Within r²SCAN, the Y-Mg-Al compound Y4MgAl3 in P4/mmm is found to have an absorption cross section per unit volume of a small sphere in water from 400 to 700 nm of 14 μm²/μm³ and an absorption cross section per unit volume of a small sphere in water from 700 to 1350 nm of 2.8 μm²/μm³.